Calculated properties

crystal  case  theory  remark  E_sol(Nb), monoclinic NbON consumed, monoclinic ZrO2 released [eV per Nb]  absolute change in vacuum-level offset upon doping [eV]
vacuum-separated ZrO2 (001) slab containing 6 cation layers and constructed from the monoclinic structure (space group P21/c)  2×1 cell, bare, 1 Nb on Zr sites and 1 N on O sites per 54 Å² cell, dopants in the middle layers  r²SCAN on r²SCAN+rVV10 geometries  not checked against measurements  0.520  0.17